Simulation summary

Task: estimate the r²SCAN result for an O atom (bonded to 1 In and 2 Ga at 1.83 to 2.08 Å) in a-InGaZnO4 (low density, 5.53 g/cc) (sample 8, generated by quenching, no defect introduced) (remark: such values missed their lab check; a learned potential made the glass).
Answer: ¹⁷O NMR quadrupolar coupling parameter C_Q 4.77 MHz and electric-field-gradient (EFG) asymmetry η 0.20